DFT results

Q: What does r2SCAN+rVV10 give for the antipolar Pbca phase of HfO₂ with Mg substituted on 3.12% of the cation sites and 1.56% of the O sites vacant for charge compensation (in-plane lattice fixed to the polar phase's (001) plane at +1% biaxial strain, most stable orientation of this phase, one Hf₃₁MgO₆₃ special quasirandom structure) (remark: not checked against measurements)?
A: The energy relative to the polar Pca21 film is -20.5 meV per formula unit.

Task: estimate the HSE06 on r2SCAN+rVV10 geometries result for tetragonal HfO₂ (P42/nmc) (lattice-matched to the polar phase's (011) plane under +3% biaxial strain, in its own preferred orientation by energy) (remark: the same calculation in r2SCAN+rVV10 missed its lab check; the tetragonal cell is distorted, and is tetragonal only on average).
Answer: energy relative to the polar Pca21 film 59.3 meV per formula unit

Task: estimate the DFT (r2SCAN) result for monoclinic (P21/c) ZrO2 with Gd on 6.25% of the cation sites and compensating vacancies on 1.56% of the O sites (clamped to the polar phase's (001) plane at 0% biaxial strain, in its own lowest orientation, one quasi-random Zr30Gd2O63 cell) (remark: not checked against measurements).
Answer: energy relative to the polar Pca21 film -29.6 meV per formula unit

Q: What does DFT (PBEsol) give for polar o-Hf₀.₅Zr₀.₅O₂ with 6.25% of the cations replaced by Gd and 1.56% of the O sites left vacant as compensation (in-plane lattice fixed to the polar phase's (001) plane at -1% biaxial strain, most stable orientation of this phase, one Hf₁₅Zr₁₅Gd₂O₆₃ special quasirandom structure) (remark: not checked against measurements)?
A: The energy relative to the polar Pca21 film is 0.0 meV per formula unit.

Task: estimate the HSE06 on r2SCAN+rVV10 geometries result for polar o-ZrO₂ with 3.12% of the cations replaced by Mg and 1.56% of the O sites left vacant as compensation (in-plane lattice fixed to the polar phase's (001) plane at -1% biaxial strain, most stable orientation of this phase, one Zr₃₁MgO₆₃ special quasirandom structure) (remark: not checked against measurements).
Answer: energy relative to the polar Pca21 film 0.0 meV per formula unit

Q: What does r2SCAN+rVV10 give for the P21/c monoclinic phase of Hf₀.₅Zr₀.₅O₂ with Ge dopants occupying 6.25% of cation sites (in-plane lattice fixed to the polar phase's (001) plane at +2% biaxial strain, most stable orientation of this phase, one Hf₁₅Zr₁₅Ge₂O₆₄ special quasirandom structure) (remark: not checked against measurements)?
A: The energy relative to the polar Pca21 film is -61.3 meV per formula unit.